DFT results

[r²SCAN+rVV10] NaSc18S21 (P-62m): G = 32 GPa, Young's modulus of elasticity = 80 GPa
[r²SCAN+rVV10] RbLaSi2Te2O12 (C2): G = 29 GPa, Young's modulus of elasticity = 76 GPa
[r2SCAN] Rh5Bi8 (P-1): G = 26 GPa, Young's modulus of elasticity = 70 GPa
[r2SCAN] Pd13Be11Ga2 (Cmmm): G = 44 GPa, Young's modulus of elasticity = 121 GPa
[r2SCAN] PdTiCl6 (Fdd2): G = 5 GPa, Young's modulus of elasticity = 12 GPa
[r²SCAN+U] Ba2HfO4 (I4/mmm): G = 62 GPa, Young's modulus of elasticity = 159 GPa
[r2SCAN] FeCo2BeSi2 (Cmmm): G = 145 GPa, Young's modulus of elasticity = 363 GPa
[r²SCAN+rVV10] Cd2In2Se5 (Pm): G = 14 GPa, Young's modulus of elasticity = 38 GPa
[r2SCAN] Ca2TaSbO7 (P-4m2): G = 107 GPa, Young's modulus of elasticity = 263 GPa
[r2SCAN] Mo3GaSi5 (P2): G = 161 GPa, Young's modulus of elasticity = 384 GPa
[r2SCAN] NaHfW3Si8N16 (P-6m2): G = 56 GPa, Young's modulus of elasticity = 142 GPa
[r2SCAN] AgZnTe2 (I-42d): G = 6 GPa, Young's modulus of elasticity = 18 GPa
[r²SCAN+rVV10] PbLa6HfO12 (R-3): G = 40 GPa, Young's modulus of elasticity = 108 GPa
[PBEsol] K4Sc14S21 (C2/m): G = 29 GPa, Young's modulus of elasticity = 73 GPa
[r²SCAN+rVV10] Mg9Te2Se5S2 (Pmn21): G = 17 GPa, Young's modulus of elasticity = 45 GPa
[r²SCAN+rVV10] CdF2·H2O (P21): G = 18 GPa, Young's modulus of elasticity = 48 GPa